* CrAs$_{2}$Se$_{6}$ (R3, No. 146), under biaxial strain of +2.4% in the (0001) plane: rev-vdW-DF2 volume 26.8 Å³ per atom
* scandium sesquisulfide (Sc$_{2}$S$_{3}$) (Fddd, No. 70), at 1 GPa: r²SCAN+D3(BJ) (remark: doubtful) mean electron mass 0.44 electron masses
* ZnCu$_{2}$SiTe$_{3}$S (Pc, No. 7): PBEsol+D3(BJ) mean electron mass 0.13 electron masses
* ilmenite nickel titanium oxide: r2SCAN lattice constant a 5.030 Å, lattice constant c 13.73 Å, density 5.119 g/cm³, mean distance to the nearest neighbour 1.906 Å, shortest distance from O to its first shell of neighbours 1.874 Å, longest distance from O to its first shell of neighbours 2.098 Å [measured: a = 5.031, c = 13.788 Å (ilmenite, 298 K), density = 5 g/cm³ (hexagonal, 298 K)]